- orthorhombic WMoC (#29), +0.8% [001] uniaxial strain: MACE-MPA-0 (machine-learned potential) ΔE vs. the undeformed cell 0.803 meV/atom, uniaxial stress σ (positive in tension) 2.551 GPa
- triclinic C20H20S2 (#2): HSE06+D3(BJ) min. optical phonon freq. at Γ (imag. as negative) 41.18 cm⁻¹